First-principles data

Task: estimate the r2SCAN+rVV10 result for Na3ErCl6 in P21/c, no. 14.
Answer: gravimetric heat capacity at constant volume (298 K) 0.529 J/(g K)

Task: estimate the r2SCAN+U result for NiAl2O4 in P4122.
Answer: gravimetric heat capacity at constant volume (298 K) 0.665 J/(g K)

Task: estimate the DFT-r2SCAN result for BaPt(BO3)2 in R-3, no. 148.
Answer: gravimetric heat capacity at constant volume (298 K) 0.351 J/(g K)

Q: What does DFT-r2SCAN give for CdGa4P4S in R3m, no. 160?
A: The gravimetric heat capacity at constant volume (298 K) is 0.402 J/(g K).

Q: What does r2SCAN+U give for MgFeV(P2O7)2 in P1, no. 1?
A: The gravimetric heat capacity at constant volume (298 K) is 0.693 J/(g K).

Task: estimate the DFT-r2SCAN result for Mg2ZnS3 in Cc, no. 9.
Answer: gravimetric heat capacity at constant volume (298 K) 0.629 J/(g K)

Q: What does DFT-r2SCAN give for KCrP2S7 in C2?
A: The gravimetric heat capacity at constant volume (298 K) is 0.620 J/(g K).

Q: What does DFT-r2SCAN give for zinc pyroarsenate (Zn2As2O7) in C2/c, no. 15?
A: The gravimetric heat capacity at constant volume (298 K) is 0.515 J/(g K).

Q: What does DFT-r2SCAN give for Zn2AlCr3S8 in R-3m?
A: The gravimetric heat capacity at constant volume (298 K) is 0.535 J/(g K).

Task: estimate the r2SCAN+U result for alpha-manganese sulphate.
Answer: gravimetric heat capacity at constant volume (298 K) 0.654 J/(g K)

Q: What does r2SCAN+rVV10 give for ordered Mg0.5Zn0.5Se in P3m1, no. 156?
A: The gravimetric heat capacity at constant volume (298 K) is 0.375 J/(g K).

Task: estimate the r2SCAN+rVV10 result for CsErCdTe3 in Cmcm, no. 63.
Answer: gravimetric heat capacity at constant volume (298 K) 0.185 J/(g K)